Simulation summary

acid hydrolysis of the Si–N bond in the silicon nitride cluster model Si(NH₂)₂(OH)-NH₂ by H₃O⁺ in aqueous solution, with 3 extra explicit water molecules and 1 M etchant, via an associative route | ωB97M-V/C-PCM//B3LYP-D4 (remark: this method missed its lab check) | Gibbs energy of the second intermediate relative to the separated reactants (adduct, 25 °C) -4.8 kJ/mol | Gibbs energy of the third intermediate relative to the separated reactants (adduct, 25 °C) -87.8 kJ/mol | Gibbs energy of the fourth transition state relative to the separated reactants (Si-N breaks, 25 °C) -59.1 kJ/mol
aqueous Al(OH)₂(H₂O)-OAl(OH)₂(H₂O) + H₂O₂ reaction (Al–O cleaved, etchant O–O bond preserved, Al₂O₃ cluster model), pathway with the entering group first bound to the metal, at 1 M etchant with 3 more explicit waters | PBE0-D3(BJ)/SMD//B3LYP-D4 (remark: this method missed its lab check; includes the metal's uptake of water; the metal may hold too few waters; forms with a further bridge, which can be much lower, were left out) | Gibbs energy of the second intermediate relative to the separated reactants (with the bond whole and a new group other than water on the metal, 25 °C) -4.1 kJ/mol | Gibbs energy of the third transition state relative to the separated reactants (Al-O breaks and H transfer, 25 °C) 36.6 kJ/mol
aqueous cleavage of the Si-O bond of Si-OH at a corner of the cage Si4O6, whose other corners bear H (a cluster model of SiO2) by water (helped by H3PO4), with 3 extra explicit water molecules and 1 M etchant, via an associative route | LC-ωPBE-D3(BJ)/SMD//B3LYP-D4 (remark: this method missed its lab check; a structure keeps a stray imaginary mode) | Gibbs energy of the second intermediate relative to the separated reactants (adduct, 25 °C) 52.0 kJ/mol
Ga-As bond breaking by HF(aq) in GaAs modeled as a Ga(OH)₂(H₂O)-AsH₂ cluster, pathway with the entering group first bound to the metal, at 1 M etchant with 3 more explicit waters | PBE0-D3(BJ)/SMD//B3LYP-D4 (remark: this method missed its lab check; includes the metal's uptake of water; the metal may hold too few waters) | Gibbs energy of the second intermediate relative to the separated reactants (with the bond whole and a new group other than water on the metal, 25 °C) 2.4 kJ/mol